cubic SiC [F-43m], substitutional P on the Si site at the (111) intrinsic stacking fault, +1 charge state, referenced to the corresponding bulk site on the energetically favored side of the polar fault
functional: PBEsol on rescaled r2SCAN geometries (VASP)
remark: not checked against measurements; uncertain by about 0.01 eV from the potential step across the fault
site energy (0.3 Å from the fault's middle towards the cation face, in hexagonal stacking): 0.161 eV
site energy (2.2 Å from the fault's middle towards the anion face, in hexagonal stacking): 0.261 eV
site energy (2.8 Å from the fault's middle towards the cation face, in cubic stacking): 0.024 eV

GaSb [F-43m], Sb vacancy at the antiphase boundary on (110), charge +1, relative to its site in the bulk
functional: r2SCAN (VASP)
remark: not checked against measurements
site energy (1.2 Å from the fault's middle, beside 3 Ga and 1 Sb): -0.740 eV
site energy (3.2 Å from the fault's middle, beside 4 Ga): -0.030 eV
site energy (5.4 Å from the fault's middle, beside 4 Ga): -0.016 eV

GaP [F-43m], Ca on Ga's site at the intrinsic stacking fault on (111), charge -1, relative to its site in the bulk on the polar fault's lower-energy side
functional: r2SCAN (VASP)
remark: not checked against measurements; uncertain by about 0.005 eV from the potential step across the fault
site energy (0.4 Å from the fault's middle towards the cation face, in hexagonal stacking): -0.196 eV
site energy (2.8 Å from the fault's middle towards the anion face, in hexagonal stacking): -0.051 eV
site energy (3.6 Å from the fault's middle towards the cation face, in cubic stacking): -0.134 eV
site energy (5.9 Å from the fault's middle towards the anion face, in cubic stacking): 0.018 eV
site energy (9.9 Å from the fault's middle towards the cation face, in cubic stacking): -0.002 eV

cubic AlP [F-43m], substitutional Sn on the Al site at the (111) intrinsic stacking fault, +1 charge state, referenced to the corresponding bulk site on the energetically favored side of the polar fault
functional: r2SCAN (VASP)
remark: not checked against measurements; uncertain by about 0.005 eV from the potential step across the fault
site energy (0.4 Å from the fault's middle towards the cation face, in hexagonal stacking): 0.035 eV
site energy (2.8 Å from the fault's middle towards the anion face, in hexagonal stacking): 0.049 eV
site energy (3.6 Å from the fault's middle towards the cation face, in cubic stacking): 0.019 eV
site energy (5.9 Å from the fault's middle towards the anion face, in cubic stacking): 0.069 eV
site energy (9.9 Å from the fault's middle towards the cation face, in cubic stacking): -0.001 eV

cubic Si [Fd-3m], Ar in an interstitial site at the coherent twin boundary with (111) twin plane, charge state 0, relative to its most stable bulk site
functional: PBEsol on rescaled r2SCAN geometries (VASP)
remark: not checked against measurements
site energy (0.0 Å from the fault's middle, beside 6 Si): -1.593 eV

cubic Ge [Fd-3m], B replacing Ge at the coherent twin interface with (111) twin plane, charge state -1, relative to its bulk site
functional: HSE06 on r2SCAN geometries (VASP)
remark: not checked against measurements
site energy (1.2 Å from the fault's middle, in hexagonal stacking): 0.064 eV
site energy (2.1 Å from the fault's middle, in cubic stacking): 0.016 eV
site energy (4.5 Å from the fault's middle, in cubic stacking): 0.003 eV

cubic GaAs [F-43m], Si_As at the (111) extrinsic stacking fault, -1 charge state, referenced to the corresponding bulk site on the energetically favored side of the polar fault
functional: PBEsol on rescaled r2SCAN geometries (VASP)
remark: not checked against measurements; uncertain by about 0.005 eV from the potential step across the fault
site energy (1.2 Å from the fault's middle towards the cation face, in cubic stacking): 0.009 eV
site energy (2.0 Å from the fault's middle towards the anion face, in hexagonal stacking): 0.023 eV
site energy (5.3 Å from the fault's middle towards the anion face, in cubic stacking): 0.008 eV

InAs [F-43m], Sc on In's site at the intrinsic stacking fault on (111), charge 0, relative to its site in the bulk
functional: PBEsol on rescaled r2SCAN geometries (VASP)
remark: not checked against measurements
site energy (0.4 Å from the fault's middle towards the cation face, in hexagonal stacking): -0.078 eV
site energy (3.1 Å from the fault's middle towards the anion face, in hexagonal stacking): -0.057 eV

cubic Ru [Fm-3m], substitutional Ag on the Ru site at the (111) intrinsic stacking fault, referenced to the corresponding site in the bulk crystal
functional: PBEsol on rescaled r2SCAN geometries (VASP)
remark: not checked against measurements; the reference site may not be converged
site energy (1.1 Å from the fault's middle, in hexagonal stacking): 0.585 eV
site energy (3.2 Å from the fault's middle, in cubic stacking): 0.117 eV
site energy (5.4 Å from the fault's middle, in cubic stacking): -0.081 eV

InP [F-43m], S on P's site at the coherent twin boundary on (111), a rotation twin, charge +1, relative to its site in the bulk on the polar fault's lower-energy side
functional: r2SCAN (VASP)
remark: not checked against measurements; uncertain by about 0.005 eV from the potential step across the fault
site energy (1.3 Å from the fault's middle towards the cation face, in hexagonal stacking): -0.011 eV
site energy (2.1 Å from the fault's middle towards the anion face, in cubic stacking): 0.014 eV
site energy (4.7 Å from the fault's middle towards the cation face, in cubic stacking): 0.001 eV
site energy (5.6 Å from the fault's middle towards the anion face, in cubic stacking): 0.015 eV

cubic Al3Sc [Pm-3m], Sc_Al at the (111) APB, displacement vector 1/2[1-10], relative to its bulk site
functional: RPBE on rescaled r2SCAN geometries (VASP)
remark: not checked against measurements
site energy (1.1 Å from the fault's middle, beside 8 Al and 4 Sc): -0.236 eV
site energy (1.1 Å from the fault's middle, beside 9 Al and 3 Sc): -1.207 eV

cubic Al [Fm-3m], substitutional Hf on the Al site at the (111) intrinsic stacking fault, referenced to the corresponding site in the bulk crystal
functional: RPBE on rescaled r2SCAN geometries (VASP)
remark: not checked against measurements; the reference site may not be converged
site energy (1.2 Å from the fault's middle, in hexagonal stacking): -0.136 eV
site energy (3.5 Å from the fault's middle, in cubic stacking): -0.055 eV

cubic BAs [F-43m], Tl replacing B at the coherent twin interface with (111) twin plane, rotation twin, charge state 0, relative to the same site in the bulk
functional: HSE06 on r2SCAN geometries (VASP)
remark: not checked against measurements
site energy (1.1 Å from the fault's middle towards the anion face, in hexagonal stacking): -0.178 eV
site energy (1.7 Å from the fault's middle towards the cation face, in cubic stacking): -0.105 eV